{"compound": "gaseous PMe2(iBu)", "method": "PBE0-D3(BJ)", "shortest center-to-ligand P-C distance [Å]": 1.840, "longest center-to-ligand P-C distance [Å]": 1.849, "IAO charge on the central P [e]": 0.55, "net atomic charge of the central phosphorus atom by Bader partitioning [e]": 1.53}